monoclinic Ta5Nb5Rh2 (C2/m) / r2SCAN / interband ε2 at 0.5 eV 136 / interband ε2 at 0.75 eV 97 / interband ε2 at 1 eV 74 / interband ε2 at 1.25 eV 53 / interband ε2 at 1.5 eV 43 / interband ε2 at 2 eV 26
tetragonal Lu2Pd2In (P4/mbm) / r2SCAN / ħω_p 3.67 eV / rms electron group velocity at EF 4.80 ×10⁵ m/s / ρλ 19.7 ×10⁻¹⁶ Ω m² / plasma frequency along the direction where it is lowest 3.21 eV / largest intraband plasma frequency 4.44 eV / resistivity scaling figure of merit ρλ for the best axis 15.2 ×10⁻¹⁶ Ω m²
orthorhombic Co5RhAl6 (Cmmm) / r2SCAN / dNN(Co–Al) 2.45 Å / dNN(Rh–Al) 2.51 Å
HoMnSi (Pnma) / r2SCAN (remark: metallic, and in good metals electrons carry most of the heat) / B/G ratio 1.47 / longitudinal elastic wave velocity (vl) 4.77 km s⁻¹ / shear sound velocity 2.85 km s⁻¹ / mean acoustic wave velocity 3.15 km s⁻¹ / Debye temperature TD 354 K / κph,min 0.83 W/(m·K)
Mg2NiZn2 (C2/c) / r2SCAN / ρ × λ (worst axis) 16.1 ×10⁻¹⁶ Ω m²
C2H8NNaO6P2 (P-1) / r2SCAN+rVV10 / dNN(O–H) 1.00 Å / dNN(N–H) 1.03 Å / dNN(C–H) 1.09 Å / dNN(C–N) 1.50 Å / dNN(P–O) 1.50 Å / dNN(Na–O) 2.24 Å
hexagonal Ba4OCl6 (P6_3mc) / HSE06 / calculated direct band gap 6.07 eV / calculated band gap with SOC 5.95 eV
tetragonal HfNbN (P4/nmm) / r2SCAN / C_abs/V of a small sphere in water (400–700 nm) 22 μm²/μm³ / C_abs/V of a small sphere in water (700–1350 nm) 4.3 μm²/μm³
hexagonal HfNb6Sn6 (P6/mmm) / r2SCAN / g(EF) 0.40 per eV per atom
Pt2HfIn (P63/mmc) / r2SCAN / interband ε2 at 0.5 eV 22 / interband ε2 at 0.75 eV 11 / interband ε2 at 1 eV 12 / interband ε2 at 1.25 eV 23 / interband ε2 at 1.5 eV 16 / interband ε2 at 2 eV 8.7
orthorhombic SrEuZnTe3 (Cmcm), 151Eu Mössbauer resonance / r2SCAN+rVV10 / chemical isomer shift of europium with respect to EuF3 -12.0 mm/s / Eu Mössbauer quadrupole coupling constant e²qQ -2.93 mm/s / electric field gradient Vzz at Eu -2.33 ×10²¹ V/m² / Eu-site field-gradient asymmetry parameter 0.68
hexagonal TiNbGaN (P-6m2) / r2SCAN / electric field gradient Vzz at Ti 1.05 ×10²¹ V/m² / Ti-site field-gradient asymmetry parameter 0.00 / magnitude of the Ti quadrupole coupling constant 6.29 MHz / max. NQR freq. (Ti) 1.35 MHz / electric field gradient Vzz at Nb 3.22 ×10²¹ V/m² / Nb-site field-gradient asymmetry parameter 0.00